Simulation summary

LaMn2ThTe8 (P4mm, no. 99), wavelength: 633, thickness: 10 | r2SCAN+rVV10, for the best-conducting or the mean polarisation (remark: above a zero of ε1 at 1.89 eV that is too damped to count) | lowest plasmon excitation energy (polarization-averaged or polarized along the best-conducting direction): 15.76 eV